Calculated properties

When VFeRhPt [Pmmm, #47] (12 GPa) is calculated with DFT-LDA (remark: doubtful), the V/N is 12.0 Å³ per atom. We ran TM on Hg2CuTi-type Ti₂FeGa (uniaxial [111] strain of +1.2%) and found that its V/N is 13.7 Å³ per atom.